Simulation summary

| Compound | Functional | E_rel (start = 0) [eV] |
|---|---|---|
| Cu: the Cu(111) surface with 1 O and 1 Si added, structure eebff7 | PBEsol | -0.25 |
| MoSe2: monolayer MoSe2 with 3 H added and 2 Se removed, structure 81dd48 | DFT-r2SCAN | -0.20 |
| HfO2: polar orthorhombic HfO2 with 1 O, 1 Si, 1 Y and 1 H added, and 2 Hf removed, in charge state −2, structure c130b4 | DFT-r2SCAN | -0.55 |
| GaN: GaN with 3 Be and 2 H added, and 3 Ga removed, in charge state −1, structure ccae1a | PBEsol | -0.33 |
| Si: silicon with 2 C and 1 O added, and 1 Si removed, structure d5be4b | PBEsol | -0.52 |
| SiO2: α-quartz with 2 C, 1 O and 2 H added, structure 758097 | PBEsol | -7.78 |
| BN: monolayer hexagonal BN with 1 B, 1 F and 1 O added, and 2 N removed, structure 451ef9 | DFT-r2SCAN | -0.63 |
| MoS2: monolayer MoS2 with 3 O and 1 Si added, structure 586f2e | DFT-r2SCAN | -0.89 |
| GaAs: GaAs with 2 N and 1 O added, and 1 As removed, in charge state +1, structure a672e3 | PBEsol | -0.91 |
| Al2O3: α-Al2O3 with 1 C and 1 N added, and 1 Al and 2 O removed, structure 27291f | DFT-r2SCAN | -1.38 |
| InAs: the InAs(110) surface with 1 O and 1 Si added, structure d26f99 | DFT-r2SCAN | -0.69 |
| Ru: the Ru(0001) surface with 4 N added, structure a89674 | PBEsol | -1.19 |
| In2O3: In2O3 with 3 O removed, in charge state +2, structure 6ba295 | PBEsol | -0.06 |
| SiC: 4H-SiC with 3 H added and 1 Si removed, in charge state +1, structure 57dfe8 | PBEsol | -2.36 |
| TiN: the TiN(001) surface with 1 Al and 2 H added, structure 5fe7a7 | DFT-r2SCAN | -7.46 |
| WSe2: monolayer WSe2 with 3 Si added and 2 Se removed, structure 0bdd84 | DFT-r2SCAN | -2.00 |